DFT results

* HfFeGe in I4/mmm, (001) surface, 13.1 Å film: optB86b-vdW computed VBM–CBM gap 0.00 eV
* ScFeSi in P4/nmm: LDA D(E) averaged from about 0.4 eV below to about 0.4 eV above E_F 0.806 states/eV per atom